First-principles data

At the PBEsol ΔSCF on r2SCAN+rVV10 geometries level, a surface Ir atom (bonded to 9 Ir, and to Cl of the adsorbate; 1.2 Å below the adsorbate-free surface's top heavy atom; one of 3 alike) beside reacted SiMeCl3 (split into CH3Cl2Si (on Ir and O) and Cl (on Ir)) on 0.25 ML O(fcc)/Ir(111)-(2×2) (θ = 0.98 nm⁻²) (remark: its lab check passed, but had no case like this; other products may be lower) shows an Ir 4f7/2 core-level binding energy relative to E_F (calibrated against one experimental peak) of 60.45 eV and an Ir 4f7/2 core-level shift with respect to the substrate line of -0.36 eV.